## Si$_{30}$C$_{10}$O$_{55}$H$_{30}$ model of organosilicate glass (SiCOH) with a methyl-to-silicon ratio of 1:3, reaction Si-O + H2S → Si-SH + H-O of one molecule with one Si-O bond, at one 1.62 Å bond picked as typical, with the attacked Si bonded to 4 O, and the leaving O to 2 Si at an angle of 137° to the bond
transition-state theory on r²SCAN+rVV10 results
remark: not checked against measurements; the glass is a bond-switching model; may be several orders of magnitude too high; rough, as the saddle's unstable mode wasn't resolved; the attacked bond doesn't fully break; no tunnelling or back reaction
log₁₀ k (k in s⁻¹, from the reactant complex, 25 °C): -20.3
log₁₀ k$_{eff}$ (effective rate per bond in s⁻¹, equilibrium with 1 bar gas, 25 °C): -27.6

## ordered Hf$_{0.5}$Zr$_{0.5}$O$_2$ (space group Pc, monoclinic), $\mathrm{Va_{O}}$–$\mathrm{H_{i}}$ center, on the O site with 1 Hf + 2 Zr neighbours at a mean 2.11 Å, net spin 1 μB at charge -2 and 0 μB at charge -3
HISS results
remark: the host itself traps this carrier about as well; this method missed its lab check
(2−/3−) charge transition level above the VBM: 6.16 eV
(2−/3−) charge transition level below the CBM: 0.33 eV

## amorphous oxide of In and Ga in the atomic ratio 1:2, O atom (bonded to 1 In and 2 Ga; 2.97 Å from the defect) at interstitial H (charge +1; as a hydroxyl; nearest metals Ga at 2.4 Å, Ga at 2.4 Å, Ga at 3.0 Å, Ga at 3.1 Å and In at 3.4 Å)
r2SCAN meta-GGA results
remark: such values missed their lab check; a learned potential made the glass
¹⁷O quadrupole coupling constant (C_Q): 4.57 MHz
electric field gradient asymmetry parameter: 0.80

## Zn impurity at the Sigma 3 (112) symmetric tilt boundary about [1-10] in bcc W, one solute atom per 0.74 nm²
r2SCAN meta-GGA results
remark: not checked against measurements
FS segregation energy with the solute in its most stable site on either fracture surface, substitutional site in bulk W as zero (negative = bound): -1.77 eV

## tetragonal lanthanum disilicide (LaSi$_2$) (space group I4$_1$/amd, tetragonal), atomic site-swapping disorder, long-range order parameter 0.74, where 1 is ordered and 0 random, atoms at rest, averaged over directions
r²SCAN + Kubo-Greenwood on PBEsol geometries results
remark: not checked against measurements; from only two cells; the lattice partly rebuilt itself on relaxing; a cell changed shape, which a film might not allow; not fully relaxed
electrical resistivity in the T → 0 limit: 134 μΩ·cm

## bare monoclinic ZrO2(001), etch step *ZrBr + HBr(g) → *ZrBr-Br + H (on 1 O), where Br is shared with Zr (HBr splitting its H-Br bond; once the site has reacted with 1 HBr), 1.07 nm² cell
HSE06-D3(BJ)//r²SCAN+rVV10 results
remark: the surface is metastable, as it has a lower form
calculated HOMO–LUMO gap of the thin slab before the step, including surface states: 4.85 eV
slab HOMO energy vs. vacuum before the reaction step: -8.16 eV
LUMO level of the slab before the etch step (E$_{vac}$ = 0): -3.30 eV
calculated band gap of the thin slab with adsorbed products, including surface states: 4.11 eV

## Ru(CO)$_5$ adsorbed on the Ru(0001) surface precovered with 7.5 × 10^14 NH/cm², 1.59 nm² cell
rev-vdW-DF2 results
remark: this method missed its lab check on clean surfaces; a ligand is bound by another atom than usual; an adsorbed state may be short-lived; it may split as it lands; the layer has a lower arrangement that the search missed
adsorption energy ΔE$_{ads}$ (exothermic negative): -4.39 eV
change in adsorption energy relative to the clean surface (positive = weaker binding): 0.16 eV

## pristine p(2×2)-reconstructed Ge(100) with buckled dimers, Ti atom (bonded to 4 Cl, and to Ge of the surface) of intact adsorbed TiCl4, coverage 0.78 per nm²
r²SCAN on r²SCAN+rVV10 geometries results
remark: less sure, as electrons probably drifted into a level that the hole pulls down
net Bader charge of the core-ionized titanium atom, core-hole charge included: 1.50 e
ΔN$_{Bader}$ of the adsorbate (core-hole state minus ground state, overestimates charge transfer): 0.84

## a 2-atom Bi cluster on 4H-SiC(0001), with one H on each top Si atom, lowest form found, unreacted with the surface
DFT (PBEsol) results
remark: the same calculation in r2SCAN+rVV10 missed its lab check
energy released per atom on forming the adsorbed cluster from free gas-phase atoms (positive if exothermic): 1.57 eV

## m-HfO$_2$(-111) (clean), reaction WCl5 → WCl4* + Cl* (dissociative adsorption), 1.31 nm² cell
ωB97M-V//r²SCAN+rVV10 results
remark: not checked against measurements
ΔE$_{ads}$ before reaction (negative if bound): -3.99 eV
ΔE$_{rxn}$ from the separated reactants to the product: -4.17 eV
reaction energy relative to the separated reactants, product at the best site found: -4.39 eV

## P21/c Hf$_{0.25}$Zr$_{0.75}$O$_2$ with 6.25% of the cations replaced by Al, charge-balanced by O vacancies at 1.56% site concentration, stress-free, one quasi-random Zr23Hf7Al2O63 cell
r²SCAN+rVV10 results
remark: not checked against measurements
relative energy with respect to the ferroelectric Pca2_1 phase: -30.7 meV per formula unit

## ZrO$_2$, tetragonal, S.G. P42/nmc, 12.5% of cation sites occupied by Ce, clamped to the polar phase's (001) plane at 0% biaxial strain, in its own lowest orientation, one quasi-random Zr28Ce4O64 cell
HSE06 on r²SCAN+rVV10 geometries results
remark: not checked against measurements
shift of the highest occupied level from its position in the polar Pca2_1 film, using anion alignment: -0.19 eV
conduction band minimum relative to that of the polar Pca21 film (aligned at the anions): 0.05 eV